DFT results

reaction SiH3N(CH3)2* → SiH2N(CH3)2* + H* on Si-terminated MnP-type RhSi(011) (axes b < a < c) precovered with 3.8 CH2CHCH2 per nm², 1.58 nm² cell / harmonic transition-state theory on r2SCAN+rVV10//rev-vdW-DF2 (remark: the same calculation in rev-vdW-DF2 missed its lab check on clean surfaces' barriers; the layer rearranges into a higher form than its reference, and a lower one may exist; an adsorbed state may be short-lived; it may split as it lands; the layer has a lower arrangement that the search missed; may be too fast, as any rise to the separated fragments isn't counted) / log10 of the forward rate constant in s⁻¹ (200 °C) 13.0 / log10 of the forward rate constant in s⁻¹ (300 °C) 13.0 / log10 of the forward rate constant in s⁻¹ (400 °C) 13.0